DFT results

[r²SCAN] gadolinium aluminum oxide (GdAlO₃) [Imma]: largest spin moment on one atom = 6.756 μB [observed: GdAlO3 (Pnma): ordered moment 6.1 μB (for Gd, below 0.83 of the Néel temperature, neutron diffraction)]
[r2SCAN+rVV10] Co-Pt-Ni compound Co₃PtNi₂ [C2/m], (1 1 0) face, 9.7 Å thin film: net moment = 1.3 μB per atom
[SCAN] lithium gold sulfide (LiAuS₂) [C2/m], (1 0 0) face, 13.4 Å thin film (remark: doubtful: it includes the strain energy of another functional's geometry): surface energy = 0.2 J/m²
[MGGAC] AgHS [Aem2], isolated sheet, 4 ML: ionization potential = 5.7 eV
[MVS] Sc2InS [R-3m], (11-20) surface, 7.1 Å film: work function = 3.1 eV
[HISS] HfTi2Sb, (001) film, about 8 Å thick (on the ordered crystal's own axes), with Nb for the outermost Ti: density of states within about 0.2 eV of the Fermi level = 0.663 states/eV per atom
[r²SCAN] Ag-Cu compound Ag₄Cu [I4/mmm]: density of states within about 0.4 eV of the Fermi level = 0.251 states/eV per atom
[GGA-PBEsol] Ca5Zn4Ga [P4/mmm]: volume = 24 Å³ per atom
[WC] V-Ir-Al compound V₆IrAl [Pm-3], neutral hydrogen interstitial (Hᵢ), 32-atom cell, μi = μi(pure element) (remark: doubtful: it includes the strain energy of another functional's geometry): defect formation energy = -0.2 eV
[HISS] In8Te2Se3S3 [Cm]: mean electron mass = 0.15 electron masses
[r²SCAN] Ba₃SiCl₂ [Immm], (1 0 0) face, 11.7 Å thin film: work function = 2.2 eV
[r²SCAN] Nb2CoNi3 [P63/mmc] (remark: doubtful): energy of formation = -0.1 eV per atom